CuI$_6$Ni$_2$ (space group C2/m, monoclinic), isolated sheet, 2 ML by r²SCAN+rVV10 (remark: not the ground state) => density of states at the Fermi level 0.539 states/eV per atom, spin polarisation near the Fermi level 7.43 %, largest spin moment on one atom 1.365 μB
TaNbMo3 (space group R3m), (11-20) surface, 9.1 Å film by revPBE => work function 4.00 eV